Simulation summary

Compound	System	Functional	Remark	Result
hydroxylated α-cristobalite SiO2(101) with 4.9 single silanols per nm²	reaction O-SiH3* + H2O → O-SiH2(OH)* + H2 (co-reactant's ligand exchange; following O-H* + SiH3(NiPr2) → O-SiH3* + HNiPr2; the grafted Si is bonded to one O of the surface), 1.63 nm² cell	HSE06-D3(BJ)//r2SCAN+rVV10	r2SCAN+rVV10 missed its lab check on barriers	E_a (relative to the adsorbed state) 1.34 eV; transition-state energy relative to the separated reactants 0.64 eV; backward barrier from the adsorbed products 1.96 eV
otherwise hydrogen-covered silicon (001)-(2×1) surface with SB steps in the rebonded configuration	reaction GeH3CH3(g) → GeH2CH3* + H* (dissociative adsorption) at two neighbouring rebonded atoms at a step's foot (bare Si and bare Si), 4.73 nm² cell	RPBE//r2SCAN+rVV10	r2SCAN+rVV10 missed its lab check on barriers	E_a (relative to the adsorbed state) -0.06 eV; transition-state energy relative to the separated reactants 0.02 eV; reverse activation barrier E_a(rev) 2.18 eV; maximum uphill energy along the reaction pathway, from any state to any later one 0.08 eV